Q: What does LAK on r2SCAN geometries give for an O atom (bonded to 1 In, 1 Ga and 1 Zn; 2.93 Å from the defect) at interstitial H (charge -1; as a hydroxyl; nearest metals Ga at 2.3 Å, Ga at 2.4 Å, In at 2.7 Å, In at 2.8 Å and In at 3.0 Å) in a-InGaZnO (In:Ga:Zn = 2:3:1) (remark: such values missed their lab check; a learned potential made the glass; metals trap two of the electrons, and in HSE06 such forms are almost never as stable as charge +1; includes a lasting rearrangement of the glass)?
A: The ¹⁷O quadrupole coupling constant (C_Q) is 4.59 MHz.

Q: What does HSE06 on r2SCAN geometries give for an O atom (bonded to 3 Ga; 3.00 Å from the defect) at an O vacancy (charge 0; the missing O was bonded to 1 In and 2 Ga; nearest metals In at 1.8 Å, Ga at 1.8 Å, Ga at 3.0 Å, Ga at 3.1 Å and Ga at 3.5 Å) in amorphous InGaO_x (In/Ga = 1/5) (remark: such values missed their lab check; a learned potential made the glass)?
A: The ¹⁷O quadrupole coupling constant (C_Q) is 4.44 MHz.

Q: What does DFT-r2SCAN give for an O atom (bonded to 1 In and 3 Ga; 3.97 Å from the defect) at interstitial H (charge +1; as a hydroxyl; nearest metals Ga at 2.3 Å, Ga at 2.4 Å, In at 2.5 Å, Ga at 3.0 Å and In at 3.0 Å) in amorphous InGaO_x (In/Ga = 1/2) (remark: such values missed their lab check; a learned potential made the glass)?
A: The ¹⁷O quadrupole coupling constant (C_Q) is -1.37 MHz and the electric field gradient asymmetry parameter is 0.85.

Q: What does DFT-r2SCAN give for an O atom (bonded to 1 Ga and 2 Zn; 3.13 Å from the defect) at interstitial H (charge -1; as H on metal; nearest metals Zn at 1.7 Å, Zn at 1.7 Å, Ga at 2.6 Å, Ga at 3.0 Å and Zn at 3.4 Å) in amorphous GaZnO_x (Ga/Zn = 1/1) (remark: such values missed their lab check; a learned potential made the glass; the structure isn't a minimum in HSE06; usually not the lowest form at this charge)?
A: The ¹⁷O quadrupole coupling constant (C_Q) is 4.39 MHz and the electric field gradient asymmetry parameter is 0.71.

Q: What does r2SCAN with semicore states give for an O atom (bonded to 1 In, 1 Ga and 1 Zn at 1.82 to 2.10 Å) in a-InGaZnO (In:Ga:Zn = 4:1:1) (defect-free, quenched sample 5) (remark: such values missed their lab check; a learned potential made the glass)?
A: The ¹⁷O quadrupole coupling constant (C_Q) is 4.68 MHz.

Q: What does LAK on r2SCAN geometries give for an O atom (bonded to 3 Ga; 2.65 Å from the defect) at interstitial H (charge -1; as H on metal; nearest metals Ga at 1.6 Å, Ga at 2.3 Å, Ga at 2.6 Å, Ga at 3.0 Å and Ga at 3.2 Å) in amorphous GaZnO_x (Ga/Zn = 5/1) (remark: such values missed their lab check; a learned potential made the glass; usually not the lowest form at this charge)?
A: The ¹⁷O quadrupole coupling constant (C_Q) is 5.49 MHz.

Q: What does HSE06 on r2SCAN geometries give for an O atom (bonded to 2 Ga and 1 Zn; 3.37 Å from the defect) at interstitial H (charge -1; as H on metal; nearest metals Ga at 1.5 Å, Zn at 2.3 Å, Ga at 3.1 Å, Ga at 3.2 Å and Ga at 3.2 Å) in a-InGaZnO (In:Ga:Zn = 1:2:1) (remark: such values missed their lab check; a learned potential made the glass; usually not the lowest form at this charge)?
A: The ¹⁷O quadrupole coupling constant (C_Q) is -3.64 MHz.

Task: estimate the LAK on r2SCAN geometries result for an O atom (bonded to 2 In and 1 Zn at 1.93 to 2.22 Å) in amorphous InZnO_x (In/Zn = 2/1) (defect-free, quenched sample 4) (remark: such values missed their lab check; a learned potential made the glass).
Answer: ¹⁷O quadrupole coupling constant (C_Q) 3.76 MHz

Task: estimate the HSE06 on r2SCAN geometries result for an O atom (bonded to 1 In and 2 Ga; 3.49 Å from the defect) at an O vacancy holding one H (charge +1; as H on metal; the missing O was bonded to 1 In, 1 Ga and 1 Zn; nearest metals Ga at 1.8 Å, In at 2.1 Å, Zn at 2.3 Å, Ga at 3.1 Å and In at 3.7 Å) in amorphous In-Ga-Zn oxide (In:Ga:Zn = 3:2:1) (remark: such values missed their lab check; a learned potential made the glass).
Answer: ¹⁷O quadrupole coupling constant (C_Q) 3.88 MHz

Task: estimate the LAK on r2SCAN geometries result for an O atom (bonded to 1 Ga and 2 Zn; 2.79 Å from the defect) at an O vacancy holding one H (charge +1; as H on metal; the missing O was bonded to 1 Ga and 2 Zn; nearest metals Ga at 1.8 Å, Zn at 1.9 Å, Zn at 2.6 Å, Zn at 3.4 Å and Ga at 3.4 Å) in amorphous GaZnO_x (Ga/Zn = 1/2) (remark: such values missed their lab check; a learned potential made the glass; the sign means little, as η is near 1).
Answer: ¹⁷O quadrupole coupling constant (C_Q) -2.44 MHz

Task: estimate the LAK on r2SCAN geometries result for an O atom (bonded to 3 In and 1 Ga at 1.86 to 2.56 Å) in amorphous InGaO_x (In/Ga = 2/1) (defect-free, quenched sample 3) (remark: such values missed their lab check; a learned potential made the glass).
Answer: ¹⁷O quadrupole coupling constant (C_Q) 3.92 MHz

Task: estimate the HSE06 on r2SCAN geometries result for an O atom (bonded to 3 Ga; 3.82 Å from the defect) at interstitial H (charge -1; as H on metal; nearest metals Ga at 1.6 Å, Zn at 1.8 Å, Ga at 3.0 Å, Ga at 3.1 Å and Ga at 3.2 Å) in amorphous GaZnO_x (Ga/Zn = 2/1) (remark: such values missed their lab check; a learned potential made the glass; usually not the lowest form at this charge; includes a lasting rearrangement of the glass).
Answer: ¹⁷O quadrupole coupling constant (C_Q) 6.45 MHz

Task: estimate the LAK on r2SCAN geometries result for an O atom (bonded to 3 In and 1 Zn at 1.92 to 2.28 Å) in amorphous InZnO_x (In/Zn = 1/1) (defect-free, quenched sample 7) (remark: such values missed their lab check; a learned potential made the glass).
Answer: ¹⁷O quadrupole coupling constant (C_Q) 1.20 MHz

Q: What does DFT-r2SCAN give for an O atom (bonded to 3 In and 1 Ga; 2.74 Å from the defect) at interstitial H (charge -1; as H on metal; nearest metals In at 1.7 Å, In at 2.1 Å, In at 2.9 Å, Ga at 3.0 Å and In at 3.6 Å) in amorphous InGaO_x (In/Ga = 3/1) (remark: such values missed their lab check; a learned potential made the glass; usually not the lowest form at this charge; includes a lasting rearrangement of the glass)?
A: The ¹⁷O quadrupole coupling constant (C_Q) is 2.91 MHz and the electric field gradient asymmetry parameter is 0.58.

Q: What does DFT-r2SCAN give for an O atom (bonded to 3 In and 1 Zn; 3.50 Å from the defect) at an O vacancy (charge 0; the missing O was bonded to 2 In and 2 Ga; nearest metals In at 1.9 Å, Ga at 2.1 Å, Ga at 2.2 Å, In at 2.4 Å and Zn at 2.9 Å) in amorphous In-Ga-Zn oxide (In:Ga:Zn = 2:1:2) (remark: such values missed their lab check; a learned potential made the glass; it may ionize in a larger cell)?
A: The ¹⁷O quadrupole coupling constant (C_Q) is -3.59 MHz and the electric field gradient asymmetry parameter is 0.79.

Q: What does LAK on r2SCAN geometries give for an O atom (of a hydroxyl; neighbours Zn at 1.97 Å (which has 4 O), Zn at 2.06 Å (3 O), Zn at 2.36 Å (5 O); H at 0.984 Å; 0.98 Å from the defect) at interstitial H (charge -1; as a hydroxyl; nearest metals Zn at 2.5 Å, Zn at 2.6 Å, Zn at 2.7 Å, Zn at 2.8 Å and Zn at 2.9 Å) in amorphous GaZnO_x (Ga/Zn = 1/5) (remark: such values missed their lab check; a learned potential made the glass; metals trap two of the electrons, and in HSE06 such forms are almost never as stable as charge +1; includes a lasting rearrangement of the glass)?
A: The ¹⁷O quadrupole coupling constant (C_Q) is -5.81 MHz and the electric field gradient asymmetry parameter is 0.48.